DFT results

PBEsol (partly with r²SCAN force constants) + T-matrix and Boltzmann transport predicts that Ce on Zn's site in ZnInGaO4 (R3m) (ordered model, charge +2, no free-carrier scattering, 1e20 defects/cm³, averaged over directions) (remark: the same calculation in r2SCAN missed its lab check on dopants that give free carriers; the real, disordered material conducts heat much less well) has a κ_lat at room temperature with the defects modeled as pure mass disorder of 19.5 W/(m·K).